Computed values

Formula  System  Theory  Remark  Result
amorphous TiO₂ with 4.1 OH/nm²  3-hexyne adsorbed, 1.46 nm² cell  transition-state theory on optB88-vdW//r2SCAN+rVV10  not checked against measurements; one patch of a glass that a learned potential made  Arrhenius activation energy of molecular desorption (250 °C) 0.97 eV; log10 of the rate constant of molecular desorption in s⁻¹ (150 °C) 5.4; log10 of the rate constant of molecular desorption in s⁻¹ (250 °C) 7.6; log10 of the rate constant of molecular desorption in s⁻¹ (350 °C) 9.1; log10 of the rate constant of molecular desorption in s⁻¹ (450 °C) 10.1
amorphous Si3N4 with 4.3 NH2 and 4.3 NH per nm²  Mo(CO)6 adsorbed on a full inhibitor layer of methanesulfonic acid (bound by MeSO3H + NH2* → CH3SO3* + NH3; 3.4 per nm²), 1.16 nm² cell  transition-state theory on rev-vdW-DF2//r2SCAN+rVV10  not checked against measurements; one patch of a glass that a learned potential made; the slab has a lower form; with estimated vibrations  Arrhenius activation energy of molecular desorption (250 °C) 0.41 eV; log10 of the rate constant of molecular desorption in s⁻¹ (150 °C) 11.5; log10 of the rate constant of molecular desorption in s⁻¹ (250 °C) 12.5; log10 of the rate constant of molecular desorption in s⁻¹ (350 °C) 13.1
methylated amorphous SiO₂ with 2.8 Si-CH₃/nm² and 1.4 OH/nm² (model of SiOCH)  tricarbonyl(trimethylenemethane)ruthenium adsorbed on a full inhibitor layer of butyl(dimethylamino)dimethylsilane (bound by SiMe2(nBu)(NMe2) + H* → SiC6H15* + C2H7N; 0.7 per nm²), 1.45 nm² cell  transition-state theory on optB88-vdW//r2SCAN+rVV10  not checked against measurements; one patch of a glass that a learned potential made; the slab may have a lower form; with estimated vibrations  Arrhenius activation energy of molecular desorption (250 °C) 0.72 eV; log10 of the rate constant of molecular desorption in s⁻¹ (150 °C) 9.0; log10 of the rate constant of molecular desorption in s⁻¹ (250 °C) 10.7; log10 of the rate constant of molecular desorption in s⁻¹ (350 °C) 11.7
amorphous Al₂O₃ with 7.2 OH/nm²  GeCl4 adsorbed, 1.11 nm² cell  transition-state theory on r2SCAN+rVV10  not checked against measurements; includes a surface proton's move; one patch of a glass that a learned potential made; the slab has a lower form  Arrhenius activation energy of molecular desorption (250 °C) 0.78 eV; log10 of the prefactor of molecular desorption in s⁻¹ (250 °C) 17.1; log10 of the rate constant of molecular desorption in s⁻¹ (150 °C) 7.8; log10 of the rate constant of molecular desorption in s⁻¹ (250 °C) 9.6; log10 of the rate constant of molecular desorption in s⁻¹ (350 °C) 10.8; log10 of the rate constant of molecular desorption in s⁻¹ (450 °C) 11.6
bare Mo(110) surface  bis(acetylacetonato)dioxomolybdenum adsorbed on a full inhibitor layer of (dimethylamino)trimethylsilane (bound by SiMe3(NMe2) → SiC5H14N* + ½ H2; 2.0 per nm²), 1.54 nm² cell  transition-state theory on rev-vdW-DF2//r2SCAN+rVV10  not checked against measurements; the inhibitors move aside, over an unknown barrier; with estimated vibrations  Arrhenius activation energy of molecular desorption (250 °C) 2.98 eV; log10 of the rate constant of molecular desorption in s⁻¹ (150 °C) -13.3; log10 of the rate constant of molecular desorption in s⁻¹ (250 °C) -6.5; log10 of the rate constant of molecular desorption in s⁻¹ (350 °C) -1.9
amorphous HfO₂ with 6.7 OH/nm²  bis(cyclopentadienyl)dimethylhafnium adsorbed on a full inhibitor layer of acetic acid (bound by AcOH + OH* → C2H3O2* + H2O; 6.7 per nm²), 1.19 nm² cell  transition-state theory on HSE06-D3(BJ)//r2SCAN+rVV10  not checked against measurements; one patch of a glass that a learned potential made; with estimated vibrations  Arrhenius activation energy of molecular desorption (250 °C) 0.72 eV; log10 of the rate constant of molecular desorption in s⁻¹ (150 °C) 9.2; log10 of the rate constant of molecular desorption in s⁻¹ (250 °C) 10.9; log10 of the rate constant of molecular desorption in s⁻¹ (350 °C) 12.0
bare W(110) surface  tetrakis(dimethylamido)hafnium adsorbed on a full inhibitor layer of (dimethylamino)trimethylsilane (bound by SiMe3(NMe2) → SiC5H14N* + ½ H2; 2.0 per nm²), less one molecule per cell,, 1.48 nm² cell  transition-state theory on rev-vdW-DF2//r2SCAN+rVV10  not checked against measurements; with estimated vibrations  Arrhenius activation energy of molecular desorption (250 °C) 1.86 eV; log10 of the rate constant of molecular desorption in s⁻¹ (150 °C) 1.6; log10 of the rate constant of molecular desorption in s⁻¹ (250 °C) 5.8; log10 of the rate constant of molecular desorption in s⁻¹ (350 °C) 8.7
bare TiN(100) surface  pyrrole adsorbed, 1.16 nm² cell  transition-state theory on rev-vdW-DF2//r2SCAN+rVV10  not checked against measurements  Arrhenius activation energy of molecular desorption (250 °C) 0.56 eV; log10 of the rate constant of molecular desorption in s⁻¹ (150 °C) 9.4; log10 of the rate constant of molecular desorption in s⁻¹ (250 °C) 10.7; log10 of the rate constant of molecular desorption in s⁻¹ (350 °C) 11.6; log10 of the rate constant of molecular desorption in s⁻¹ (450 °C) 12.2
bare Ru(0001)  tricarbonyl(trimethylenemethane)ruthenium adsorbed on a full inhibitor layer of methanethiol (bound by MeSH → CH3S* + ½ H2; 6.3 per nm²), less one molecule per cell,, 1.57 nm² cell  transition-state theory on r2SCAN+rVV10  not checked against measurements; with estimated vibrations  Arrhenius activation energy of molecular desorption (250 °C) 0.51 eV; log10 of the prefactor of molecular desorption in s⁻¹ (250 °C) 17.6; log10 of the rate constant of molecular desorption in s⁻¹ (150 °C) 11.5; log10 of the rate constant of molecular desorption in s⁻¹ (250 °C) 12.7
amorphous Ta₂O₅ with 4.7 OH/nm²  (ethylcyclopentadienyl)(pyrrolyl)ruthenium adsorbed, 1.27 nm² cell  transition-state theory on HSE06-D3(BJ)//r2SCAN+rVV10  not checked against measurements; one patch of a glass that a learned potential made; the slab has a lower form  Arrhenius activation energy of molecular desorption (250 °C) 2.06 eV; log10 of the rate constant of molecular desorption in s⁻¹ (150 °C) -5.8; log10 of the rate constant of molecular desorption in s⁻¹ (250 °C) -1.1; log10 of the rate constant of molecular desorption in s⁻¹ (350 °C) 2.1; log10 of the rate constant of molecular desorption in s⁻¹ (450 °C) 4.4
AlN(0001) with every outermost Al atom capped, 75% by NH₂ and 25% by NH₃  MoF6 adsorbed, 1.00 nm² cell  transition-state theory on optB88-vdW//r2SCAN+rVV10  not checked against measurements; includes a surface proton's move; the polar slab has an unscreened field  Arrhenius activation energy of molecular desorption (250 °C) 1.21 eV; log10 of the rate constant of molecular desorption in s⁻¹ (150 °C) 4.9; log10 of the rate constant of molecular desorption in s⁻¹ (250 °C) 7.7; log10 of the rate constant of molecular desorption in s⁻¹ (350 °C) 9.6; log10 of the rate constant of molecular desorption in s⁻¹ (450 °C) 10.9
hydroxylated m-ZrO₂(1̄11), bridging OH coverage 4.5 nm⁻²  RuO4 adsorbed, 1.33 nm² cell  transition-state theory on optB88-vdW//r2SCAN+rVV10  not checked against measurements; includes a rearrangement of the surface  Arrhenius activation energy of molecular desorption (250 °C) 1.13 eV; log10 of the rate constant of molecular desorption in s⁻¹ (150 °C) 3.9; log10 of the rate constant of molecular desorption in s⁻¹ (250 °C) 6.5; log10 of the rate constant of molecular desorption in s⁻¹ (350 °C) 8.2; log10 of the rate constant of molecular desorption in s⁻¹ (450 °C) 9.4